Computed values

Crystal & Space group & Case & Method & Remark & Isotropic hf interaction constant a of ⁶⁹Ga [MHz] & Ga-69 dipolar hyperfine constant A_dip (A∥ = A_iso + 2A_dip) [MHz] \\
\hline
wurtzite GaN & P63mc & Fe on Ga's site next to P on N's site, charge -1, spin 2, about Cs symmetry, nucleus: Ga with 4 N at 1.90 to 1.96 Å, 3.22 Å from the atom with the most spin, mean of 2 alike & PBEsol on HSE06 geometries & the isotropic part lacks core polarization & 14.2 & 0.85 \\